Computed values

CCSD(T) embedded in RPA+ predicts that K vacancy hopping in rock salt KBr (-1 charge state) has a single-hop diffusion barrier at the shortest hop distance of 4.67 Å of 0.68 eV.
r2SCAN gives SrBr2·H2O(101) [Pnma] (top layer H, then Br, O and H) an out-of-plane displacement of outer hydrogen atoms (positive away from the slab centre) of 0.06 angstrom.
r²SCAN with HSE06 band edges predicts that the point defect V_Li in lithium tantalum niobium oxide Li4TaNb3O12 [R3] (at (0, 0, 0.25) on Wyckoff site 3a, growth optimized to form this defect) has a formation energy ΔEf with the Fermi level at the center of the bandgap of 0.62 eV.
r²SCAN+rVV10 with HSE06 band edges gives interstitial S in MgCd4S5 [I-4] (in the growth that favours it most) a formation energy (charge +3, Fermi level at VBM) of 1.13 eV, a formation energy (charge +2, Fermi level at VBM) of 0.66 eV, a formation energy (charge +1, Fermi level at VBM) of 0.92 eV, a formation energy (charge 0, Fermi level at VBM) of 1.48 eV, a formation energy (charge -1, Fermi level at VBM) of 4.55 eV and a formation energy (charge -2, Fermi level at VBM) of 7.02 eV.
r²SCAN with HSE06 band edges gives the point defect Fe_Mg in ordered MgSe0.8S0.2 [Immm] (on the 4i (0, 0, 0.2) site) a no-phonon line energy for electron trapping by the defect in charge state +1 of 1.86 eV, a structural relaxation energy after a defect of charge +1 captures an electron of 0.38 eV, an average vibrational quantum for electron capture by a centre of charge +1 of 29 meV, a HR factor S, lower limit (e⁻ capture, charge state +1) of 12.9, a classical NMP barrier (e⁻ capture, initial charge state +1) of 1.47 eV and an emission peak energy for radiative electron capture in charge state +1 of 1.49 eV.
r²SCAN with HSE06 band edges predicts that C on O's site in α-Al2O3 [R-3c] (remark: further charges may be stable) has an emission FWHM at 300 K for electron capture in charge state 0 of 0.80 eV.
r2SCAN gives lacunar spinel GaNb4S8(111) (top layer Nb, then 3 S and, on the other side, top layer Ga, then S) an average surface energy of the two slab faces of 0.67 J/m^2 and an average isotropic surface stress (positive = tensile) of -0.1 N/m.
r²SCAN with HSE06 band edges predicts that the point defect V_Ta in titanite-type CaAlTaO5 has a no-phonon line energy for electron trapping by the defect in charge state -4 of 2.40 eV, a structural relaxation energy after a defect of charge -4 captures an electron of 1.16 eV, an average vibrational quantum for electron capture by a centre of charge -4 of 58 meV, a HR factor S, lower limit (e⁻ capture, charge state -4) of 20.1, a classical NMP barrier (e⁻ capture, initial charge state -4) of 0.33 eV and an emission peak energy for radiative electron capture in charge state -4 of 1.23 eV.
HSE06 gives the (F_i–H_i) defect complex in monoclinic ZrO2 (remark: F_i–H_i can rearrange into a lower defect) a M_tot (q = +1) of 1 μB, a M_tot (q = 0) of 0 μB and a M_tot (q = -2) of 0 μB.
HSE06 predicts that the (100) surface of TaPtAl [F-43m] (ending in Pt over TaAl, from the bulk band edges) has an EA of 4.4 eV.
r2SCAN gives ordered GeTe0.5S0.5(001) [P2_1/m] (top layer Te, then Ge, from the bulk band edges) an EA of 4.1 eV.
r²SCAN with HSE06 band edges predicts that the point defect Be_B in ZnTi(BO3)2 [P2_1/c] (growth conditions most conducive to defect formation) has a formation energy ΔEf with the Fermi level at the center of the bandgap of 1.20 eV.
r²SCAN+rVV10 predicts that NiTe2Se2 [C2/m] has a layer thickness between outermost atomic planes of 3.53 angstrom, a center-to-center distance between adjacent layers in the bulk of 6.43 angstrom and a min. interlayer contact length of 3.80 angstrom.
HSE06 gives cubic CaTiO3(100) (top layer TiO2, then CaO, from the bulk band edges) an EA of 3.0 eV.
r²SCAN+rVV10 with HSE06 band edges predicts that Se on S's site in PtS2 [R-3m] (in the growth that favours it most) has a formation energy ΔEf with the Fermi level at the center of the bandgap of 0.07 eV.
r²SCAN with HSE06 band edges predicts that the point defect Zr_La in lanthanum indium sulfide LaInS3 [Pnma] (growth conditions most conducive to defect formation) (remark: further charges may be stable) has a formation energy ΔEf with the Fermi level at the center of the bandgap of 1.79 eV.
r²SCAN with HSE06 band edges predicts that the point defect N_O in moganite (SiO2) (8f site, fractional coordinates 0.21, 0.43, 0.69) has an emission FWHM at 300 K for electron capture in charge state 0 of 0.86 eV.
r2SCAN predicts that the (01-12) surface of delafossite AgScO2 [R-3m] (ending in O over AgSc, from the bulk band edges) has an E_vac − E_VBM of 5.6 eV.
r²SCAN+rVV10 with HSE06 band edges predicts that the point defect F_S in Ag2HgGeTe2S2 [C2] (growth conditions most conducive to defect formation) has a formation energy (charge +1, Fermi level at VBM) of 0.37 eV, a formation energy (charge 0, Fermi level at VBM) of 1.23 eV and a formation energy (charge -1, Fermi level at VBM) of 2.10 eV.
r2SCAN predicts that the point defect V_Cr⁰ in zirconium chromium phosphide ZrCr5P3 [P2_1/m] (Wyckoff position 2e at (0.37, 0.25, 0.01), Cr-rich limit) has an unrelaxed defect formation energy of 0.79 eV and a ΔM_tot of 2.7 μB.
r2SCAN predicts that the point defect V_Ge⁰ in Zr3GeO [Cmcm] (Ge-rich limit) has a formation energy E_f of 3.6 eV.
r2SCAN gives the point defect V_Zr⁰ in strontium zirconium iridium oxide Sr2ZrIrO6 [I4/m] (Zr-rich limit) a formation energy E_f of 9.6 eV.
r²SCAN with HSE06 band edges predicts that Li on Mg's site in Mg3MoN4 [Pmn21] (site 2a at 0 0.16 0) (remark: further charges may be stable) has a no-phonon line energy for electron trapping by the defect in charge state 0 of 3.45 eV, a structural relaxation energy after a defect of charge 0 captures an electron of 0.53 eV, an average vibrational quantum for electron capture by a centre of charge 0 of 66 meV, a HR factor S, lower limit (e⁻ capture, charge state 0) of 8.1, a classical NMP barrier (e⁻ capture, initial charge state 0) of 3.98 eV and an emission peak energy for radiative electron capture in charge state 0 of 2.91 eV.
r2SCAN gives a (010)-oriented surface of barium strontium zirconium oxide BaSr3Zr4O12 [Pm] (top layer BaSrO2, then O and, on the other side, top layer O, then O and 2 Zr) an average surface energy of the two slab faces of 1.16 J/m^2, an occupied surface-state energy referenced to the valence band top of 0.77 eV and an average isotropic surface stress (positive = tensile) of 1.5 N/m.
r²SCAN with HSE06 band edges predicts that Al on Si's site in kyanite (Al2SiO5) [P-1] (site 2i at 0.31 0.29 0.67) (remark: further charges may be stable) has a no-phonon line energy for electron trapping by the defect in charge state 0 of 5.72 eV, a structural relaxation energy after a defect of charge 0 captures an electron of 1.51 eV, an average vibrational quantum for electron capture by a centre of charge 0 of 78 meV, a HR factor S, lower limit (e⁻ capture, charge state 0) of 19.5, a classical NMP barrier (e⁻ capture, initial charge state 0) of 2.92 eV and an emission peak energy for radiative electron capture in charge state 0 of 4.21 eV.
r²SCAN+rVV10 predicts that MoO2(NO3)2(100) [P2_1/c] (top layer O, then ON) has a calculated Eg,surf of 3.20 eV.
r²SCAN+rVV10 with HSE06 band edges gives the point defect V_Ba in intermetallic BaMg2Bi2 [P-3m1] (growth conditions most conducive to defect formation) a formation energy (charge +2, Fermi level at VBM) of 2.44 eV, a formation energy (charge 0, Fermi level at VBM) of 1.72 eV, a formation energy (charge -1, Fermi level at VBM) of 1.74 eV and a formation energy (charge -2, Fermi level at VBM) of 1.81 eV.
HSE06 predicts that the point defect As_Li in LiAsF6 [R-3] has a (2+/0) level relative to the valence band maximum of 4.74 eV, a (2+/0) level's depth below the conduction band minimum of 3.64 eV, a (0/1−) level relative to the valence band maximum of 6.17 eV, a (0/1−) level's depth below the conduction band minimum of 2.21 eV, a (1−/2−) level relative to the valence band maximum of 6.29 eV and a (1−/2−) level's depth below the conduction band minimum of 2.09 eV.
r²SCAN with HSE06 band edges gives the point defect Se_As in Na3AsS3 [P2_13] (growth conditions most conducive to defect formation) (remark: further charges may be stable) a formation energy (charge +1, Fermi level at VBM) of -0.60 eV, a formation energy (charge 0, Fermi level at VBM) of 0.76 eV and a formation energy (charge -1, Fermi level at VBM) of 2.60 eV.
r2SCAN predicts that a (010)-oriented surface of yttrium silicide Y3Si [Pnma] (top layer Y, then YSi) has a tensile surface stress τ averaged over in-plane directions of 1.5 N/m.
r2SCAN gives the (Ag_Zn–N_O) defect complex in wurtzite ZnO [P6_3mc] (remark: at or just beyond a band edge in HSE06) a (1−/2−) level relative to the valence band maximum of 1.85 eV.
r²SCAN+rVV10 gives the (110) surface of Sr2SeS [P4/mmm] (ending in Sr2SeS over Sr2SeS) a calculated Eg,surf of 2.70 eV.